* Y<sub>6</sub>Bi<sub>2</sub>Sb<sub>3</sub>Te (P-1, No. 2), In-on-Sb substitution (site 1 of 2), 1 in 9: BEEF-vdW (remark: doubtful: it includes the strain energy of another functional's geometry) substitution energy 2.0 eV
* MoAs (P3m1, No. 156), Si-on-As substitution, 1 in 18: HSE electronic density of states near the Fermi level (within about 0.4 eV) 0.369 states/eV per atom
* CuBC<sub>4</sub>N<sub>4</sub> (P-43m, No. 215), Zr-on-Cu substitution, 1 in 4: r²SCAN total spin moment per cell 1 Bohr magnetons, highest spin magnetic moment among all atomic sites 0.317 Bohr magnetons
* AgAuAl<sub>2</sub> (P-1, No. 2): r²SCAN electronic density of states near the Fermi level (within about 0.4 eV) 0.204 states/eV per atom
* Sc4Cu2ZnAl (R-3m): r2SCAN+rVV10 V/N 18 A^3/atom
* Mo<sub>2</sub>VReTe<sub>8</sub> (Imm2, No. 44), neutral Te vacancy defect (site 4 of 4), 24-atom cell: rev-vdW-DF2 (remark: doubtful: the moment doesn't fit the electron count, so bands are partly filled on this k-mesh) total spin moment per cell 0.773 Bohr magnetons, highest spin magnetic moment among all atomic sites 0.702 Bohr magnetons
* RhPt<sub>2</sub>Ga<sub>2</sub> (P-3m1, No. 164), (10-11) facet, 8.8 Å film: r²SCAN surface energy 1.5 J/m2
* Ga<sub>3</sub>Al<sub>4</sub>N<sub>7</sub> (Cm, No. 8), Fe-on-Ga substitution (site 3 of 3), 1 in 6: r²SCAN total spin moment per cell 5 Bohr magnetons, highest spin magnetic moment among all atomic sites 3.717 Bohr magnetons
* Ba<sub>4</sub>Ca<sub>5</sub> (I4/mmm, No. 139), Sr-on-Ba substitution, 1 in 12: r2SCAN+SOC electronic density of states near the Fermi level (within about 0.4 eV) 1.429 states/eV per atom
* hexagonal KAuCl2 (P6_3/mmc, #194): GGA-PBEsol lowest zone-center optical phonon frequency (negative if imaginary) 15.37 cm-1, ⟨ε<sub>∞</sub>⟩ 2.440, long-wavelength index of refraction (isotropic average) 1.562, optical birefringence (extraordinary minus ordinary) 0.246
* Ti<sub>3</sub>Al (I4/mmm, No. 139), neutral Al vacancy defect, 36-atom cell: HISS electronic density of states near the Fermi level (within about 0.4 eV) 0.642 states/eV per atom
* Co<sub>2</sub>PtSi<sub>2</sub> (P4/mbm, No. 127), (100) facet, 6.6 Å film: GGA-PBEsol electronic density of states near the Fermi level (within about 0.2 eV) 0.728 states/eV per atom, spin polarization near the Fermi level -4.80 %, highest spin magnetic moment among all atomic sites 0.664 Bohr magnetons
* WC-type MoN (P-6m2), Na substituting for Mo, 1 in 27: HSE (remark: doubtful) substitution energy -1.0 eV
* AuSnAs (C2, No. 5), (100) facet, 10.0 Å film: GGA-PBEsol surface energy 0.4 J/m2
* Cs<sub>2</sub>SnHg<sub>2</sub>Te<sub>4</sub> (C2/m, No. 12): r2SCAN+rVV10 V/N 37 A^3/atom
* RuRh<sub>3</sub>Co<sub>2</sub>Al<sub>6</sub> (P4/mmm, No. 123): r²SCAN length of lattice vector a 2.944 Å, unit-cell parameter c 17.49 Å
* Cs<sub>2</sub>TeCl<sub>4</sub>I<sub>2</sub> (I4/mmm, No. 139), (101) facet, 6.3 Å film: HSE ionisation energy 6.3 eV
* Y2NbIr4Si3 (P-4m2), As substituting for Si (5-fold site), 1 in 12: GGA-PBEsol substitution energy 0.9 eV
* MAX-phase Ti<sub>2</sub>GaC, Sc-on-Ti substitution, 1 in 16: GGA-PBEsol electronic density of states near the Fermi level (within about 0.4 eV) 0.405 states/eV per atom
* Ba<sub>3</sub>Au<sub>2</sub>In<sub>7</sub> (R-3m, No. 166): SevenNet-0 (machine-learned potential) elastic constant C<sub>44</sub> 9.57 GPa, polycrystalline Poisson's ratio ν (Hill average) 0.385
* TiMo<sub>2</sub>TaS<sub>8</sub> (P-6m2, No. 187), Se-on-S substitution (site 1 of 4), 12.5% Se: GFN1-xTB (tight binding) (remark: doubtful: it relaxed to a cell whose proportions differ from the given one's by over 8%) electronic density of states near the Fermi level (within about 0.4 eV) 0.499 states/eV per atom
* KNa<sub>2</sub>H<sub>3</sub>Cl<sub>6</sub> (C2/m, No. 12): rSCAN (remark: doubtful: it includes the strain energy of another functional's geometry) alloy formation enthalpy from the R-3m parent compounds KHCl<sub>2</sub> and NaHCl<sub>2</sub> 4.077 meV per atom
* NiAs-type AlP, neutral antisite P on the Al sublattice, 72-atom cell: r²SCAN average outward displacement of the defect's nearest neighbors -0.045 Å, largest atomic shift in the host crystal 0.055 Å
* CdCrF<sub>6</sub> (R-3, No. 148), neutral antisite Cr on the Cd sublattice, 32-atom cell: GGA-PBEsol total spin moment per cell 12 Bohr magnetons, highest spin magnetic moment among all atomic sites 2.444 Bohr magnetons
* H3CuZnO3Cl (P21/m), neutral H interstitial, 36-atom cell, from the pure elements: MS1 (remark: doubtful: it includes the strain energy of another functional's geometry) formation energy E<sub>f</sub> 0.8 eV
* Ca3Pt3NiPd2Ge6 (F222): r²SCAN electronic density of states near the Fermi level (within about 0.4 eV) 0.492 states/eV per atom
* Ir<sub>5</sub>Rh (Amm2, No. 38), (110) facet, 3.5 Å film: GAM electronic density of states near the Fermi level (within about 0.2 eV) 1.616 states/eV per atom
* Cu<sub>2</sub>VS<sub>4</sub>, P-on-S substitution in a sheet, 1 in 16: GGA-PBEsol (remark: doubtful) work function φ 5.8 eV
* Sc<sub>2</sub>ZnN (Cmcm, No. 63), (110) facet, 9.3 Å film: GAM (remark: doubtful: it includes the strain energy of another functional's geometry) surface energy 1.7 J/m2
* MgHf<sub>2</sub>In<sub>3</sub> (P4/mmm, No. 123): r²SCAN length of lattice vector a 3.126 Å, unit-cell parameter c 13.26 Å, mass density 9.301 g/cm3, avg. NN distance r<sub>NN</sub> 3.111 Å, shortest interatomic distance 3.097 Å
* Fe<sub>4</sub>PtPd<sub>2</sub>Ni<sub>3</sub> (P4mm, No. 99), (110) facet, 3.7 Å film: r²SCAN surface energy 2.1 J/m2
* IrRhZnAl (P-43m, No. 215): GGA-PBEsol formation enthalpy -0.7 eV/atom